zinc-blende GaAs (F-43m), Mg on Ga's site next to O on As's site, charge 0, Cs symmetry; DFT (r2SCAN); mean O–Ga distance over 2 neighbors of the defect O atom in a 64-site cell with one k-point 1.968 Å; Mg-O bond distance at the defect in the 64-site cell with one k-point 2.009 Å; total magnetic moment (spin contribution) 0 μB